First-principles data

| formula | space group | functional | result |
|---|---|---|---|
| W2Mn3Si | #166 | r2SCAN | shear modulus 158 GPa; Young's modulus 392 GPa; Poisson ratio 0.24; density 12.2 g/cm³; hydrostatic bulk modulus 252 GPa; universal anisotropy index 0.06 |
| Ti4InAlN2 | #187 | r2SCAN | quadrupole coupling size (Al) 15.1 MHz; highest NQR line (Al) 4.52 MHz; field gradient Vzz (N) 0.10 ×10²¹ V/m²; field gradient's asymmetry (N) 0.00; quadrupole coupling size (N) 0.048 MHz; highest NQR line (N) 0.036 MHz |
| Cu3Mn4S8 | #8 | r2SCAN | states at the Fermi level 0.23 per eV per atom |
| Ti4CSb2P | #164 | r2SCAN | states at the Fermi level 0.68 per eV per atom |